[PBEsol on HSE06 geometries] monoclinic hafnium(IV) oxide (space group P2_1/c), Si_Hf–W_Hf, charge 0, spin 1, about C1 symmetry, nucleus: W with 7 O at 2.03 to 2.36 Å, part of the defect and with the most spin (remark: transition-metal guests' couplings missed their lab check; much of the isotropic part may be the PAW potential's error; the PAW potential made test molecules' isotropic parts too large; the orbital term is left out, and may be large; the isotropic part lacks core polarization): ¹⁸³W isotropic hyperfine coupling constant = -77.2 MHz